- BaBi2Mg2 (P-3m1, no. 164), under uniaxial strain of -1.2% in the [0001] direction: LDA energy relative to the unstrained cell 0.818 meV/atom, uniaxial stress, positive in tension -0.646 GPa
- Al3As2Sb (I-4m2, no. 119): SevenNet-0 (machine-learned potential) elastic constant C44 30.53 GPa, Poisson's ratio (Hill average) 0.319, Vickers hardness (empirical estimate) 3.750 GPa, longitudinal speed of sound in a polycrystal 4.935 km/s, transverse speed of sound in a polycrystal 2.546 km/s, elastic Debye temperature 288.5 K
- IK (Fm-3m, no. 225), 2 GPa: PBE theoretical band gap 4.2 eV; vs measured: IK (Fm-3m) at ambient pressure: band gap 6.3 eV
- BaF3Na (Pm-3m, no. 221): WC mean electron effective mass 0.66 m_e
- Hg2STe (P3m1, no. 156), ε_biax = +1% in the (0001) plane: WC energy relative to the unstrained cell 1.158 meV/atom, mean in-plane stress, positive in tension 0.740 GPa
- Cd4Hg2SSe5 (P3m1), +0.8% biaxial strain in the (11-20) plane: PET-OMAD-S (machine-learned potential) volume 28 Å³/atom
- GaP, lattice fixed to that of InP: PBE transverse speed of sound in a polycrystal 3.214 km/s, elastic Debye temperature 346.9 K; vs measured: unstrained GaP (zincblende, F-43m): Debye temperature 468 K
- BaCaAsI (Pmm2): r2SCAN hole mass (harmonic mean over directions) 1.331 m_e
- BaHf2O6Sr (P4/mmm, no. 123), under +2.4% shear between [110] and [001]: SCAN (remark: doubtful: the result may have an error that comes from the set-up or the analysis) mean electron effective mass 0.48 m_e
- WPdSi (Pnma), -1% biaxial strain in the (001) plane: PBE density of states within about 0.4 eV of the Fermi level 0.535 states/eV per atom, energy relative to the unstrained cell 2.614 meV/atom, mean in-plane stress, positive in tension -2.698 GPa
- B2NP (P-4m2, no. 115): PBE mean electron effective mass 0.29 m_e
- WMoSe4, sheet, -0.5% biaxial strain in its plane: PBEsol (remark: doubtful) mean electron effective mass 0.66 m_e